DFT (PBEsol) run on Co2RuW in P4/mmm finished: elastic Debye temperature = 515.2 K
DFT (PBEsol) run on AsCdNTh in R-3m finished: elastic Debye temperature = 289.1 K
DFT (PBEsol) run on C3Sc2Ti4 in C2/m finished: elastic Debye temperature = 566.9 K
DFT (PBEsol) run on CHf2N3Ti2 in Cmmm finished: elastic Debye temperature = 653.4 K